First-principles data

HfZrO4 [Cmmm], interstitial Pd by G₀W₀@r2SCAN + r2SCAN relaxation energies (remark: a lower state may be missing; less sure for a partly filled d or f shell; an unsure finite-size correction; the host's gap may be too narrow; not converged with the cell's size; not checked against measurements) => transition level above valence band (+4/+3) 1.36 eV
Si–N bond rupture upon HF attack on the silicon nitride model compound SiF3-N(SiH3)2 in aqueous media, no further explicit waters, etchant at 1 mol/L, associative path by LC-ωPBE-D3(BJ)/SMD//B3LYP-D4 (remark: this method missed its lab check; the change with temperature is unreliable; ωB97M-V's Si-N barriers are far below those from measured etch rates) => log10 of the Eyring rate per bond in s⁻¹ (80 °C, 1 mol/L of etchant) -2.0
Si/Ti-terminated TiSi(210) with one Ti atom 5.1 Å below the surface replaced by W, axes b < c < a by RPBE on rescaled rev-vdW-DF2 geometries (remark: the same calculation in rev-vdW-DF2 missed its lab check on pure metals) => substitution energy (W taken from solid W, Ti returned to solid Ti) 1.33 eV
gaseous WOF4, name: tetrafluorooxotungsten by binary-encounter-Bethe (BEB) theory on G0W0 levels//ωB97X-D3(BJ) (remark: not checked against measurements) => total electron-impact ionization cross section at 200 eV 9.01 Å², total electron-impact ionization cross section at 500 eV 5.98 Å², total electron-impact ionization cross section at 1000 eV 3.81 Å²
H diffusion along the coincidence interface of Ir(111) with TiN(001), matched at 16:11 surface cells, rotated by 4.3°, TiN strained by 3.6% and 0.3% by RPBE (remark: the same calculation in r2SCAN missed its lab check; an idealized interface) => migration barrier of the interstitial H (along [-101]) 0.27 eV, migration barrier of the interstitial H (along [1-21]) 0.27 eV
amorphous In-Ga oxide (In:Ga = 1:1), nearest metal to an H on metal at an O vacancy holding two H (charge 0) by LAK ΔSCF on r2SCAN geometries (remark: not checked against measurements; a learned potential made the glass; some sites include a lasting rearrangement of the glass) => core-level In 3d binding-energy shift (relative to its element's mean in the defect-free film, mean over 7 sites where that is In) -0.03 eV, core-level In 3d binding-energy shift (relative to its element's mean in the defect-free film, lowest of 7 sites where that is In) -0.34 eV, core-level In 3d binding-energy shift (relative to its element's mean in the defect-free film, highest of 7 sites where that is In) 0.30 eV, scatter (1σ) of the core-level In 3d binding-energy shift (over 7 sites where that is In) 0.22 eV
amorphous oxide with a metal composition of In:Ga:Zn = 2:1:3, Zn atom (bonded to 4 O; 3.65 Å from the defect) at an O vacancy holding one H (charge +1; as H on metal; the missing O was bonded to 1 In and 2 Zn; nearest metals Zn at 1.8 Å, In at 2.0 Å, Zn at 2.6 Å, Zn at 3.4 Å and Zn at 3.4 Å) by r2SCAN (remark: such values missed their lab check; a learned potential made the glass) => quadrupole coupling C_Q of ⁶⁷Zn -23.1 MHz, field-gradient asymmetry η 0.67
HfN [Fm-3m], Mg migration by the vacancy mechanism, on Hf's site, paired with a vacancy of Hf by r2SCAN => Bader charge of Mg (at the transition state) 1.70 e, magnetic moment of Mg (at the transition state) 0 μB, relaxation volume (at the transition state) 2.2 Å³, shortest Mg-N distance (at the transition state) 2.06 Å, shortest Mg-Hf distance (at the transition state) 2.62 Å